Simulation summary

PET-OMAD-S (machine-learned potential) run on Mg2ScWO6 (R3), Li substituting for Mg (site 2 of 2), 1 in 8 finished: substitution energy = -0.18 eV
r2SCAN run on HfV2P (Cmcm), (100) surface, 5.0 Å film finished: work function = 3.57 eV
r2SCAN run on Nb4Mo3Ru7 (P2/m), Ta substituting for Mo (8-fold site), 1 in 6 finished: density of states within about 0.4 eV of the Fermi level = 0.615 states/eV per atom
SevenNet-l3i5 (machine-learned potential) run on SrGeS3 (Pm-3m) finished: bulk modulus = 62 GPa